First-principles data

We ran DFT (PBEsol) on Ni5InSn2 (space group Cmmm) and found that its average DOS within approximately ±0.4 eV of the Fermi level is 0.609 states/eV per atom and its ΔH_mix relative to Ni5In3 (Cmmm) and Ni5Sn3 (Cmmm) is -4.250 meV atom⁻¹.
We ran DFT (r2SCAN) on a neutral Y antisite on the Ba site (YBa) (site 1 of 2) in trigonal Ba3Y2MoO9 (space group P-3m1) (30-atom cell) and found that its net spin magnetization integrated over the cell is 1 Bohr magnetons and its largest atomic spin magnetic moment is 0.307 Bohr magnetons.
We ran DFT (r2SCAN) on a neutral N interstitial in La2Ag3Cu2 (space group C2/m) (28-atom cell) and found that its largest atomic shift in the host crystal is 0.149 Å.
When the (001) surface plane of pyrite-type SnN2 (10.2 Å film) is calculated with DFT (r2SCAN), the surface energy per unit area is 1.6 J/m2.
When the (100) surface plane of orthorhombic Zn2GaNO2 (space group Cmc2_1) (9.6 Å film) is calculated with DFT (PBEsol), the surface energy per unit area is 0.9 J/m2.
We ran DFT (LDA) on H substituting for O (4-fold site) in orthorhombic LaTiO3 (space group Pnma) (1 in 24) and found that its average DOS within approximately ±0.4 eV of the Fermi level is 0.442 states/eV per atom.
We ran WC on the (10-11) surface plane of rhombohedral WPd4 (space group R-3m) (9.5 Å film) and found that its WF is 4.7 eV.
We ran DFT (PBEsol) on a neutral Co antisite on the As site (CoAs) (site 1 of 3) in tetragonal Ca2CoNi3As4 (space group P-4m2) (30-atom cell, from the pure elements) and found that its energy of formation is 1.4 eV.
We ran DFT (PBEsol) on MgNi4Al8 (space group C2/m) and found that its average DOS within approximately ±0.4 eV of the Fermi level is 0.335 states/eV per atom.
When a Sb dopant on a Zr site (SbZr) in monoclinic AgFeZr2F11 (space group C2/m) (1 in 4) is calculated with DFT (PBEsol), the calculated largest spacing between adjacent energy levels near the Fermi level is 1.041 eV and the calculated occupied-unoccupied gap is 0.000 eV.
We ran DFT (r2SCAN) on the (11-20) surface plane of trigonal SrIrGaO6 (space group P312) (7.7 Å film) and found that its WF is 6.1 eV.
We ran hybrid DFT (HSE06) on the (001) surface of Zr8Au (space group I4/mmm) (8.4 Å film) and found that its average DOS within approximately ±0.2 eV of the Fermi level is 0.622 states/eV per atom.
When cubic TiMnPtAl (space group F-43m) is calculated with hybrid DFT (HSE06), the calculated lowest direct bandgap is 1.729 eV and the harmonic mean of the directional hole effective masses is 0.502 m_e.
We ran hybrid DFT (HSE06) on a neutral Cd antisite on the Cu site (CdCu) in orthorhombic Cu2CdGeS2Te2 (space group Fmm2) (32-atom cell) and found that its calculated largest spacing between adjacent energy levels near the Fermi level is 0.624 eV and its calculated occupied-unoccupied gap is 0.000 eV.
When tetragonal Pu2BiSb (space group P4/mmm) is calculated with hybrid DFT (HSE06) (remark: doubtful: it includes the strain energy of another functional's geometry), the ΔH_mix relative to PuBi (Fm-3m) and PuSb (Fm-3m) is -124.7 meV atom⁻¹.
When an I dopant on a Te site (ITe) (4-fold site) in rhombohedral Ir3Te8 (space group R-3) (1 in 32) is calculated with vdW-DF2 (remark: doubtful: it includes the strain energy of another functional's geometry), the ΔE_sub is 0.4 eV.